Simulation summary

Task: estimate the linear response in PBEsol result for Pt5PbGe (P4/mmm).
Answer: electron-phonon coupling strength 0.09

Task: estimate the linear response in PBEsol result for Zr4CN3 (#123).
Answer: electron-phonon coupling strength 0.61

Task: estimate the linear response in PBEsol result for ThRhGe3 (#107).
Answer: electron-phonon coupling strength 0.34

Task: estimate the linear response in PBEsol result for LuAu3 (#139).
Answer: electron-phonon coupling strength 0.34

Q: What does linear response in PBEsol give for ZrNbAs (#139)?
A: The electron-phonon coupling strength is 0.57.

Q: What does linear response in PBEsol give for ScRhSb (#216)?
A: The electron-phonon coupling strength is 0.43.

Q: What does linear response in PBEsol give for CaSn3 (Pm-3m)?
A: The electron-phonon coupling strength is 0.38.

Task: estimate the linear response in PBEsol result for TiSiPo (#129).
Answer: electron-phonon coupling strength 0.21